Simulation summary

We ran rev-vdW-DF2 on Ni₁ on bare wurtzite ZnO(10-10) (remark: the same calculation in r2SCAN+rVV10 missed its lab check on barriers; the adatom is metastable, as it's lower once it enters or rearranges the surface; assumes that the spin changes freely along the path) and found that its hopping diffusion barrier in the easiest direction is 0.404 eV and its hopping diffusion barrier in the second easiest direction is 1.449 eV. When a single Mo adatom on Ag(111) under 1.5% of biaxial compression is calculated with RPBE (remark: not checked against measurements), the hopping diffusion barrier in the easiest direction is 0.024 eV. We ran GGA-PBEsol on a single W adatom on Ru_1ML/W(110) (pseudomorphic) (remark: not checked against measurements; the adatom is metastable, as it's lower once it enters or rearranges the surface; it may sink or react before it hops; the clean slab's structure differs between functionals; the added element's arrangement is assumed) and found that its hopping diffusion barrier in the easiest direction is 0.749 eV and its barrier for exchange with a surface atom is 0.558 eV. When a single Co adatom on 1 ML pseudomorphic Ru/Rh(111) is calculated with RPBE (remark: not checked against measurements; the added element's arrangement is assumed), the hopping diffusion barrier in the easiest direction is 0.231 eV. We ran RPBE on an individual sodium atom on otherwise adsorbate-free W2N(001) with a tetragonal β-Mo2N-type lattice (remark: the same calculation in r2SCAN+rVV10 missed its lab check on barriers; the surface is metastable, as it has a lower form) and found that its hopping diffusion barrier in the easiest direction is 0.134 eV. When one adsorbed Mn atom on an Al(100) substrate is calculated with r²SCAN+rVV10 (remark: this method missed its lab check on barriers), the hopping diffusion barrier in the easiest direction is 0.768 eV and the barrier for exchange with a surface atom is 0.302 eV. We ran RPBE on one adsorbed Al atom on an Hf(0001) substrate (remark: the same calculation in r2SCAN+rVV10 missed its lab check on barriers; the slab's magnetism may be an artefact) and found that its hopping diffusion barrier in the easiest direction is 0.201 eV. We ran r²SCAN+rVV10 on a single Al adatom on graphene under 1.5% of biaxial tension (remark: this method missed its lab check on barriers) and found that its hopping diffusion barrier in the easiest direction is 0.102 eV. When a lone Au adatom on 3% biaxially compressed Ir(111) is calculated with RPBE (remark: not checked against measurements), the hopping diffusion barrier in the easiest direction is 0.117 eV. We ran rev-vdW-DF2 on a single Au adatom on monolayer 1T-PtSe2 (remark: the same calculation in r2SCAN+rVV10 missed its lab check on barriers) and found that its hopping diffusion barrier in the easiest direction is 0.177 eV. When a lone Mo adatom on 1.5% biaxially compressed Au(111) is calculated with RPBE (remark: not checked against measurements; the adatom is metastable, as it's lower once it enters or rearranges the surface), the hopping diffusion barrier in the easiest direction is 0.038 eV. We ran GGA-PBEsol on an adsorbed Ag monomer on Ru(0001) stretched biaxially by 1.5% (remark: not checked against measurements) and found that its hopping diffusion barrier in the easiest direction is 0.081 eV. We ran rev-vdW-DF2 on Ru adatom on monolayer WSe2, biaxial tensile strain ε = 3%, single-adatom limit (remark: the same calculation in r2SCAN+rVV10 missed its lab check on barriers) and found that its hopping diffusion barrier in the easiest direction is 1.072 eV. When one adsorbed Ge atom on an Os(0001) substrate is calculated with r²SCAN+rVV10 (remark: this method missed its lab check on barriers), the hopping diffusion barrier in the easiest direction is 0.290 eV. We ran GGA-PBEsol on one adsorbed P atom on an Re(0001) substrate (remark: the same calculation in r2SCAN+rVV10 missed its lab check on barriers) and found that its hopping diffusion barrier in the easiest direction is 0.219 eV. When a single W adatom on the Cu(100) surface alloy with 25 at.% Au in the outermost layer is calculated with RPBE (remark: not checked against measurements; a lower site may have been missed; the adatom is metastable, as it's lower once it enters or rearranges the surface; it may sink or react before it hops; the adatom is partly embedded, or the surface buckles under it; functionals disagree on its spin; the added element's arrangement is assumed), the hopping diffusion barrier in the easiest direction is 0.521 eV and the barrier for exchange with a surface atom is 0.131 eV. When a single Fe atom adsorbed on clean GaN(10-10) is calculated with r²SCAN+rVV10 (remark: this method missed its lab check on barriers; a lower site may have been missed; the adatom is metastable, as it's lower once it enters or rearranges the surface), the hopping diffusion barrier in the easiest direction is 0.417 eV and the hopping diffusion barrier in the second easiest direction is 1.444 eV. We ran rev-vdW-DF2 on Fe₁/h-BN monolayer (single adatom) (remark: the same calculation in r2SCAN+rVV10 missed its lab check on barriers; a closer site of lower spin may have been missed) and found that its hopping diffusion barrier in the easiest direction is 0.030 eV. We ran rev-vdW-DF2 on an isolated P adatom on single-layer MoTe2 (remark: the same calculation in r2SCAN+rVV10 missed its lab check on barriers) and found that its hopping diffusion barrier in the easiest direction is 0.177 eV. When a single Fe adatom on bare CoSi2(111), ending in a Si-Co-Si trilayer is calculated with rev-vdW-DF2 (remark: the same calculation in r2SCAN+rVV10 missed its lab check on barriers), the hopping diffusion barrier in the easiest direction is 1.731 eV. When one adsorbed In atom on an Nb(110) substrate is calculated with r²SCAN+rVV10 (remark: this method missed its lab check on barriers), the hopping diffusion barrier in the easiest direction is 0.127 eV. We ran GGA-PBEsol on a single W adatom on the Ta(110) surface alloy with 25 at.% Mg in the outermost layer (remark: not checked against measurements; the adatom is metastable, as it's lower once it enters or rearranges the surface; the added element's arrangement is assumed) and found that its hopping diffusion barrier in the easiest direction is 1.841 eV and its barrier for exchange with a surface atom is 0.894 eV. When a single Ga adatom on bare MgO(100) is calculated with GGA-PBEsol (remark: the same calculation in r2SCAN+rVV10 missed its lab check on barriers), the hopping diffusion barrier in the easiest direction is 0.071 eV. When an isolated Pd adatom on the clean (010) surface of NiSi (space group Pnma, shortest axis b) is calculated with RPBE (remark: the same calculation in r2SCAN+rVV10 missed its lab check on barriers; probably depends on the cell's size; the thin slab distorts; the surface is metastable, as it has a lower form), the hopping diffusion barrier in the easiest direction is 0.425 eV.